{"compound": "AuSn(10-11) [P63/mmc] on top of Ho(0001) [P63/mmc]", "method": "r2SCAN+rVV10", "work of separation [J/m²]": 3.02, "shortest distance across [Å]": 2.81, "contact potential [eV]": 1.26}
{"compound": "TiSi2(001) [Fddd] on top of YbIn(111) [Pm-3m]", "method": "r2SCAN+rVV10", "work of separation [J/m²]": 1.76, "shortest distance across [Å]": 2.64, "contact potential [eV]": -0.47}
{"compound": "Fm-3m GeTe(110) on Fd-3m Y2Ti2O7(110)", "method": "r2SCAN+rVV10", "work of separation [J/m²]": 0.46, "shortest distance across [Å]": 1.84, "interface dipole [eV]": 1.37}
{"compound": "Au(001)/β-silicon nitride-type Si3N4(10−10) stack", "method": "r2SCAN+rVV10", "remark": "this method failed its lab check", "work of separation [J/m²]": 1.83, "work of adhesion (at most twice the metal's surface energy) [J/m²]": 1.83, "contact angle [degrees]": 72}
{"compound": "ZnAs2(100) [P21/c] on top of Sr3BiN(110) [Pm-3m]", "method": "r2SCAN+rVV10", "work of separation [J/m²]": 0.94, "shortest distance across [Å]": 1.86, "interface dipole [eV]": 2.18}
{"compound": "Pm-3m TbMg(110) on Pnma GdScO3(100)", "method": "r2SCAN+rVV10", "remark": "this method failed a lab check: work of separation", "work of separation [J/m²]": 2.02}
{"compound": "NiSi(001) [Pnma] on top of C(100) [Fd-3m]", "method": "r2SCAN+rVV10", "remark": "this method failed a lab check: work of separation", "work of separation [J/m²]": 3.31}
{"compound": "F-43m CuCl(110) on P-4m2 Ga2AsP(100) [zincblende (110)]", "method": "r2SCAN+rVV10", "work of separation [J/m²]": 1.14, "shortest distance across [Å]": 2.17, "interface dipole [eV]": -0.04}
{"compound": "BaMoO3(100) [Pm-3m] on top of AuSn(10-10) [P63/mmc]", "method": "r2SCAN+rVV10", "work of separation [J/m²]": 1.08, "shortest distance across [Å]": 2.17, "contact potential [eV]": -1.15}
{"compound": "R-3c Zr3O(0001) on Pm-3m HfIr3(111)", "method": "r2SCAN+rVV10", "work of separation [J/m²]": 5.54, "shortest distance across [Å]": 2.63, "contact potential [eV]": -0.50}
{"compound": "BaNb2O6(010) [C2221] on top of Bi2Sn2O7(110) [Fd-3m]", "method": "r2SCAN+rVV10", "work of separation [J/m²]": 1.09, "shortest distance across [Å]": 2.02, "interface dipole [eV]": -0.27}
{"compound": "Cmcm Gd3NbO7(100) on F-43m ZrCoBi(110)", "method": "r2SCAN+rVV10", "work of separation [J/m²]": 1.50, "shortest distance across [Å]": 1.99, "interface dipole [eV]": -1.84}
{"compound": "Pm-3m TiIr3(100) on P63/mmc PtSn(10-10)", "method": "r2SCAN+rVV10", "work of separation [J/m²]": 3.10, "shortest distance across [Å]": 2.59, "contact potential [eV]": 0.61}
{"compound": "P-6m2 NbN(10-11) on Fddd TiGe2(111)", "method": "r2SCAN+rVV10", "work of separation [J/m²]": 2.88, "shortest distance across [Å]": 2.02, "contact potential [eV]": -1.11}
{"compound": "Cd(0001)/B-terminated TaB2(0001) stack", "method": "r2SCAN+rVV10", "work of separation [J/m²]": 1.57, "contact angle [degrees]": 0, "spacing [Å]": 2.37}
{"compound": "Al3Sc(111) on Si-ended W5Si3(110) (W5Si3 structure)", "method": "r2SCAN+rVV10", "work of separation [J/m²]": 2.39, "work of adhesion (at most twice the metal's surface energy) [J/m²]": 2.39, "contact angle [degrees]": 54, "spacing [Å]": 1.88}
{"compound": "SmRh(110) [Pm-3m] on top of Sc4C3(110) [I-43d]", "method": "r2SCAN+rVV10", "remark": "this method failed a lab check: work of separation", "work of separation [J/m²]": 2.36}
{"compound": "Fm-3m TbTe(100) on Fm-3m ThP(100)", "method": "r2SCAN+rVV10", "work of separation [J/m²]": 0.78, "shortest distance across [Å]": 2.81, "contact potential [eV]": 0.37}
{"compound": "Ru(0001)/MgO(001) stack", "method": "r2SCAN+rVV10", "remark": "this method failed a lab check: a work of adhesion's change between two substrates", "work of separation [J/m²]": 0.85, "work of adhesion (at most twice the metal's surface energy) [J/m²]": 0.85, "contact angle [degrees]": 137}
{"compound": "Mo(110)/WO2(111) stack", "method": "r2SCAN+rVV10", "work of separation [J/m²]": 2.64, "work of adhesion (at most twice the metal's surface energy) [J/m²]": 2.64, "contact angle [degrees]": 103, "spacing [Å]": 1.60}
{"compound": "CaCrO4(100) [I41/amd] on top of As2Te3(001) [C2/m]", "method": "r2SCAN+rVV10", "work of separation [J/m²]": 0.27, "shortest distance across [Å]": 2.83, "interface dipole [eV]": 0.53}
{"compound": "ZrTe2(0001) [P-3m1] on top of Ag2BaGeS4(100) [I-42m]", "method": "r2SCAN+rVV10", "remark": "this method failed a lab check: work of separation", "work of separation [J/m²]": 0.26}
{"compound": "PtCoO2(01-12) [R-3m] on top of ZnGeP2(101) [I-42d]", "method": "r2SCAN+rVV10", "remark": "this method failed a lab check: work of separation", "work of separation [J/m²]": 1.60}
{"compound": "B6As(10-11) [R-3m] on top of InAs(110) [F-43m]", "method": "r2SCAN+rVV10", "work of separation [J/m²]": 1.80, "shortest distance across [Å]": 2.13, "interface dipole [eV]": 0.92}